When PbCl2-type CdF2 (+1% biaxial strain in the (010) plane) is calculated with PBEsol, the energy relative to the unstrained cell is 1.032 meV/atom and the mean in-plane stress, positive in tension is 1.398 GPa. When ZrAu2Al (space group P63/mmc) (-2.4% biaxial strain in the (0001) plane, other dimensions held) is calculated with MACE-MPA-0 (machine-learned potential), the energy relative to the unstrained cell is 23.58 meV/atom and the mean in-plane stress, positive in tension is -9.071 GPa.